r²SCAN+rVV10 gives KZnNpS3 (space group Cmcm) a magnetic moment of 0.7 Bohr magnetons per atom.

r²SCAN+rVV10 predicts that BiEuHgK (space group F-43m) has a magnetic moment of 1.8 Bohr magnetons per atom.

r²SCAN+rVV10 gives Br3Pu (space group C2/m) a magnetic moment of 1.2 Bohr magnetons per atom.

r2SCAN meta-GGA gives Bi2NpO6 (space group Pnnm) a magnetic moment of 0.1 Bohr magnetons per atom.

r²SCAN+rVV10 gives CrPaSe4Tl2 (space group P2/m) a magnetic moment of 0.6 Bohr magnetons per atom.

r2SCAN meta-GGA gives BaLa2Rh (space group R-3m) a magnetic moment of 0.0 Bohr magnetons per atom.

r2SCAN meta-GGA predicts that CrLi8S6 (space group P6_3cm) has a magnetic moment of 0.1 Bohr magnetons per atom.

r2SCAN meta-GGA predicts that U3Fe2C5 (space group I4/mmm) has a magnetic moment of 0.1 Bohr magnetons per atom.